DFT results

MgZnO2 (Pmc21) with Hf on 6.25% of the Mg sites (1.3×10²¹ cm⁻³) (ordered alloy, periodic array of neutral dopants, at the undoped r2SCAN lattice, no spin-orbit coupling) was studied in LAK on r2SCAN geometries (remark: the same calculation in HSE06 missed its lab check), where its calculated bandgap shift upon doping, measured between the host-like band edges equals -0.057 eV.

BAs (F-43m) with a substitutional carbon concentration of 2.3×10²¹ cm⁻³ (6.25% of the boron sublattice) (periodic neutral impurities, r2SCAN lattice of the undoped host, spin-orbit coupling neglected) was studied in DFT (r2SCAN) (remark: the same calculation in HSE06 missed its lab check), where its calculated bandgap shift upon doping, measured between the host-like band edges equals -0.083 eV.

I_S-doped cubic ZnS (F-43m) at 6.25% S-site occupancy (1.6×10^21 cm^-3) (periodic neutral impurities, r2SCAN lattice of the undoped host, spin-orbit coupling neglected) was studied in HSE06 on r2SCAN geometries (remark: this method missed its lab check), where its calculated bandgap shift upon doping, measured between the host-like band edges equals -0.257 eV.

Within LAK on r2SCAN geometries, GaAs (F-43m) with B replacing 1.56% of the Ga atoms (3.4×10²⁰ cm⁻³) (periodic neutral impurities, r2SCAN lattice of the undoped host, spin-orbit coupling neglected) (remark: the same calculation in HSE06 missed its lab check) is found to have a calculated bandgap shift upon doping, measured between the host-like band edges of -0.078 eV.

hexagonal GaN (P63mc) with Al substituting for 6.25% of the Ga atoms (2.7×10²¹ cm⁻³) (periodic neutral impurities, r2SCAN lattice of the undoped host, spin-orbit coupling neglected) was studied in HSE06 on r2SCAN geometries (remark: this method missed its lab check), where its calculated bandgap shift upon doping, measured between the host-like band edges equals 0.090 eV.

Within HSE06 on r2SCAN geometries, Zn2SnO4 (P4122) doped with 1.5×10^21 cm^-3 Ce on Sn sites (12.5% substitution) (periodic neutral impurities, r2SCAN lattice of the undoped host, spin-orbit coupling neglected) (remark: this method missed its lab check) is found to have a calculated bandgap shift upon doping, measured between the host-like band edges of 0.191 eV.

γ-InSe (R3m) with Si on 3.12% of the In sites (5.3×10²⁰ cm⁻³) (bulk layered crystal, periodic array of neutral dopants, site beside 3 Se and 1 In (in its layer's upper half, along z), at the undoped r2SCAN+rVV10 lattice, site symmetry 3m, no spin-orbit coupling) was studied in TASK on r2SCAN+rVV10 geometries (remark: the same calculation in HSE06 missed its lab check; another form is close in energy, and other methods may prefer it), where its calculated bandgap shift upon doping, measured between the host-like band edges equals -0.057 eV.

Within LAK on r2SCAN geometries, cubic SrTiO3 (Pm-3m) with W at 3.7% of the Ti positions and a dopant density of 6.2 × 10²⁰ /cm³ (periodic neutral impurities, r2SCAN lattice of the undoped host, spin-orbit coupling neglected) (remark: the same calculation in HSE06 missed its lab check) is found to have a calculated bandgap shift upon doping, measured between the host-like band edges of 0.026 eV.

Zn2SnO4 (P4122) doped with Ti on 3.12% of the Zn sites (7.7×10²⁰ cm⁻³) (ordered array of neutral impurities, 6 nearest-neighbor O, pure host's r2SCAN lattice, spin-orbit coupling neglected) was studied in LAK on r2SCAN geometries (remark: the same calculation in HSE06 missed its lab check), where its calculated bandgap shift upon doping, measured between the host-like band edges equals 0.019 eV.

wurtzite CdSe (P6₃mc) in which 2.78% of the Se sites hold Br, a dopant density of 4.9×10²⁰ cm⁻³ (periodic dopant array, charge state q = 0, cell fixed to the undoped r2SCAN+rVV10 lattice, no SOC) was studied in DFT (r2SCAN) (remark: the same calculation in HSE06 missed its lab check), where its calculated bandgap shift upon doping, measured between the host-like band edges equals -0.018 eV.

InSb (F-43m) with As on 3.12% of the Sb sites (4.5×10²⁰ cm⁻³) (periodic array of neutral dopants, at the undoped r2SCAN+rVV10 lattice, no spin-orbit coupling) was studied in LAK on r2SCAN geometries (remark: the same calculation in HSE06 missed its lab check), where its calculated bandgap shift upon doping, measured between the host-like band edges equals -0.063 eV.